We ran DD-PBE0 on HSE06 geometries on the Au–B complex (Au_Si–B_Si) in Si (charge +1, spin 1/2, about C3v symmetry, nucleus: Si with 4 Si at 2.35 to 2.38 Å, 7.92 Å from the atom with the most spin, mean of 3 alike) (remark: sensitive to the k-mesh; rough, as it's sensitive to the k-mesh; the isotropic part lacks core polarization) and found that its isotropic part of the ²⁹Si hyperfine tensor is -3.15 MHz and its ²⁹Si anisotropic HFCC A_aniso (A∥ = A_iso + 2A_aniso) is -1.27 MHz.

We ran DD-PBE0 on HSE06 geometries on Ge on the N site (Ge_N) in beta-Si3N4 (space group No. 176) (charge 0, spin 1/2, on the N site with 3 Si at a mean 1.73 Å, about C3h symmetry, nucleus: Si with 3 N at 1.71 to 1.73 Å and 1 Ge at 2.14 Å, 2.14 Å from the atom with the most spin, mean of 3 alike) (remark: this charge is never the stable one; the isotropic part lacks core polarization) and found that its isotropic part of the ²⁹Si hyperfine tensor is 32.1 MHz and its ²⁹Si anisotropic HFCC A_aniso (A∥ = A_iso + 2A_aniso) is 1.79 MHz.